First-principles data

P-6m2 NbN(10-10) on I-42m Cu2HgSiTe4(001) / r²SCAN+rVV10 / shortest nearest-neighbor distance across the interface 1.96 angstrom / interface dipole Δ 0.975 eV